Task: estimate the ωB97M-V//ωB97X-D3(BJ) result for the ion-pair process e⁻ + YCl2(NiPr2)(g) → YCl2⁻(g) + NiPr2⁺(g, rearranged) + e⁻ (remark: not checked against measurements).
Answer: thermodynamic threshold energy at 0 K 6.97 eV

Q: What does r2SCAN-D4//ωB97X-D3(BJ) give for the gas-phase dissociative ionization e⁻ + BMe2(CH2SiMe3) → BMe(CH2SiMe3) + CH3⁺ + 2 e⁻ (remark: not checked against measurements)?
A: The thermodynamic threshold energy at 0 K is 14.20 eV.

Task: estimate the ωB97M-V//ωB97X-D3(BJ) result for the gas-phase dissociative ionization e⁻ + GaH2(hmds) → GaH(hmds)⁺ + H + 2 e⁻ (hmds: bis(trimethylsilyl)amido) (remark: not checked against measurements).
Answer: thermodynamic threshold energy at 0 K 9.21 eV

Q: What does ωB97M-V//ωB97X-D3(BJ) give for the gas-phase dissociative electron attachment e⁻ + SeH(OSiMe3) → Se(OSiMe3) + H⁻ (remark: not checked against measurements)?
A: The thermodynamic threshold energy at 0 K is 2.17 eV.

Q: What does CCSD(T)//ωB97X-D3(BJ) give for the gas-phase dissociative electron attachment e⁻ + SiMe3(CF3) → SiMe3⁻ + CF3 (remark: not checked against measurements)?
A: The thermodynamic threshold energy at 0 K is 3.14 eV.

Q: What does B2GP-PLYP-D3(BJ)//ωB97X-D3(BJ) give for the gas-phase dissociative ionization e⁻ + Cu(nacnac)(N2) → Cu(N2) + nacnac⁺ (rearranged) + 2 e⁻ (nacnac: N,N'-dimethyl-2,4-pentanediiminato) (remark: not checked against measurements; a ligand is only loosely held, with no true bond)?
A: The thermodynamic threshold energy at 0 K is 8.73 eV.

Task: estimate the ωB97M-V//ωB97X-D3(BJ) result for the gas-phase dissociative ionization e⁻ + SePh2 → SePh + Ph⁺ + 2 e⁻ (remark: not checked against measurements).
Answer: thermodynamic threshold energy at 0 K 11.12 eV

Task: estimate the CCSD(T)//ωB97X-D3(BJ) result for the gas-phase dissociative electron attachment e⁻ + CuH(vtms) → CuH⁻ + SiMe3(vinyl) (vtms: vinyltrimethylsilane) (remark: not checked against measurements).
Answer: thermodynamic threshold energy at 0 K 1.00 eV

Q: What does ωB97M-V//ωB97X-D3(BJ) give for the gas-phase dissociative ionization e⁻ + ZrF(NMe2)2 → ZrF(NMe2) + NMe2⁺ (rearranged) + 2 e⁻ (remark: not checked against measurements; a ground state's spin is unsure)?
A: The thermodynamic threshold energy at 0 K is 9.83 eV.

Q: What does PBE0-D3(BJ)//ωB97X-D3(BJ) give for the gas-phase electron-impact process WF6·thf + e⁻ → WF6 + thf⁺ + 2 e⁻ (thf: tetrahydrofuran) (remark: not checked against measurements)?
A: The thermodynamic threshold energy at 0 K is 9.23 eV.

Task: estimate the r2SCAN-D4//ωB97X-D3(BJ) result for the gas-phase dissociative ionization e⁻ + LaCl3(CO) → LaCl3⁺ + CO + 2 e⁻ (remark: not checked against measurements).
Answer: thermodynamic threshold energy at 0 K 10.35 eV

Q: What does r2SCAN-D4//ωB97X-D3(BJ) give for the gas-phase dissociative ionization e⁻ + SiF2(SMe) → SiF2 + SMe⁺ (rearranged) + 2 e⁻ (remark: not checked against measurements)?
A: The thermodynamic threshold energy at 0 K is 9.90 eV.

Task: estimate the B2GP-PLYP-D3(BJ)//ωB97X-D3(BJ) result for the gas-phase dissociative ionization e⁻ + CuF(hfac) → Cu(hfac) + F⁺ + 2 e⁻ (hfac: hexafluoroacetylacetonato) (remark: not checked against measurements; the double hybrid and the other functionals disagree).
Answer: thermodynamic threshold energy at 0 K 20.46 eV

Q: What does PBE0-D3(BJ)//ωB97X-D3(BJ) give for the gas-phase dissociative electron attachment e⁻ + Co(MeCp)(chd) → Co(chd)⁻ + MeCp (chd: 1,3-cyclohexadiene) (remark: not checked against measurements; the double hybrid and the other functionals disagree; a ground state's spin is unsure)?
A: The thermodynamic threshold energy at 0 K is 3.45 eV.

Task: estimate the r2SCAN-D4//ωB97X-D3(BJ) result for the gas-phase dissociative ionization e⁻ + CrCp(CO)2(NO) → CrCp(CO)(NO)⁺ + CO + 2 e⁻ (remark: not checked against measurements; the double hybrid and the other functionals disagree; a ground state's spin is unsure).
Answer: thermodynamic threshold energy at 0 K 9.27 eV

Task: estimate the B2GP-PLYP-D3(BJ)//ωB97X-D3(BJ) result for the gas-phase dissociative ionization e⁻ + Mg(OH)(Me-amd) → Mg(Me-amd) + OH⁺ + 2 e⁻ (Me-amd: N,N'-dimethylacetamidinato) (remark: not checked against measurements).
Answer: thermodynamic threshold energy at 0 K 17.82 eV

Q: What does PBE0-D3(BJ)//ωB97X-D3(BJ) give for the gas-phase dipolar dissociation e⁻ + WF6(thf) → WF6⁻ + THF⁺ + e⁻ (thf: tetrahydrofuran) (remark: not checked against measurements)?
A: The thermodynamic threshold energy at 0 K is 6.26 eV.

Task: estimate the PBE0-D3(BJ)//ωB97X-D3(BJ) result for the gas-phase dissociative electron attachment e⁻ + AsH(NEtMe)2 → As(NEtMe)2 + H⁻ (remark: not checked against measurements).
Answer: thermodynamic threshold energy at 0 K 2.18 eV

Task: estimate the B2GP-PLYP-D3(BJ)//ωB97X-D3(BJ) result for the gas-phase ion-pair formation e⁻ + MnEt(CO)4 → Mn(CO)4⁻ + C2H5⁺ + e⁻ (remark: not checked against measurements).
Answer: thermodynamic threshold energy at 0 K 7.77 eV

Q: What does ωB97M-V//ωB97X-D3(BJ) give for the gas-phase dissociative electron attachment e⁻ + SeMe(tBu) → Se(tBu) + CH3⁻ (remark: not checked against measurements)?
A: The thermodynamic threshold energy at 0 K is 2.59 eV.

Task: estimate the PBE0-D3(BJ)//ωB97X-D3(BJ) result for the gas-phase dissociative ionization e⁻ + MnEt(CO)5 → Mn(CO)5⁺ + C2H5 + 2 e⁻ (remark: not checked against measurements).
Answer: thermodynamic threshold energy at 0 K 9.18 eV

Q: What does ωB97M-V//ωB97X-D3(BJ) give for the gas-phase dissociative ionization e⁻ + V(tBu)Cl3 → V(tBu)Cl2⁺ + Cl + 2 e⁻ (remark: not checked against measurements)?
A: The thermodynamic threshold energy at 0 K is 11.25 eV.

Task: estimate the PBE0-D3(BJ)//ωB97X-D3(BJ) result for the gas-phase dissociative ionization e⁻ + W(NtBu)(NMe2)2 → W(NtBu)(NMe2) + NMe2⁺ (rearranged) + 2 e⁻ (remark: not checked against measurements; a ground state's spin is unsure).
Answer: thermodynamic threshold energy at 0 K 9.75 eV

Task: estimate the PBE0-D3(BJ)//ωB97X-D3(BJ) result for the gas-phase dissociative electron attachment e⁻ + VH(vinyl)3 → V(vinyl)3 + H⁻ (remark: not checked against measurements).
Answer: thermodynamic threshold energy at 0 K 1.27 eV